## barium yttrium oxide (BaY$_2$O$_4$) [Pnma], Ba self-interstitial ($\mathrm{Ba_{i}}$), growth conditions most conducive to defect formation
r²SCAN with HSE06 band edges results
formation energy with the Fermi level at midgap: 3.53 eV